Simulation summary

crystal & case & functional & remark & result \\
\hline
amorphous multicomponent oxide with In, Ga and Zn cations in a mole ratio of 10:1:1 & O atom (of a hydroxyl; neighbours In at 2.13 Å (which has 6 O), In at 2.25 Å (6 O), In at 2.34 Å (6 O); H at 1.008 Å; 1.01 Å from the defect) at interstitial H (charge +1; as a hydroxyl; nearest metals Zn at 2.2 Å, In at 2.6 Å, In at 2.7 Å, In at 2.8 Å and In at 2.9 Å) & r2SCAN & such values missed their lab check; a learned potential made the glass & ¹⁷O C_Q -4.00 MHz; quadrupole asymmetry parameter η 0.68 \\
amorphous multicomponent oxide with In, Ga and Zn cations in a mole ratio of 2:2:1 & O atom (bonded to 2 Ga and 1 Zn at 1.87 to 1.95 Å), defect-free, quenched sample 7 & LAK on r2SCAN geometries & such values missed their lab check; a learned potential made the glass & ¹⁷O C_Q 3.42 MHz \\